Computed values

Within DFT (r2SCAN), MgMoSe4 (P2/c) is found to have a mean distance between the Se site and its first-shell neighbors of 2.553 Å.

Within r2SCAN+D3(BJ), ZrMo$_2$Se$_8$ (C2/m) is found to have a mean distance between the Se site and its first-shell neighbors of 2.440 Å.

RbKSe$_6$ (C2/m) was studied in DFT (r2SCAN), where its mean distance between the Se site and its first-shell neighbors equals 2.241 Å.

Within DFT (r2SCAN), zirconium diselenide (P2$_1$/m) is found to have a mean distance between the Se site and its first-shell neighbors of 2.776 Å.

Within rVV10, Pt2Se2ClF3 (P1) (remark: doubtful) is found to have a mean distance between the Se site and its first-shell neighbors of 1.932 Å.

Within DFT (r2SCAN), Ag$_2$Se$_3$Mo$_3$O$_{16}$ (C2) is found to have a mean distance between the Se site and its first-shell neighbors of 1.772 Å.

Na2Cu2ZrSe4 (C2/m) was studied in DFT (r2SCAN), where its mean distance between the Se site and its first-shell neighbors equals 2.707 Å.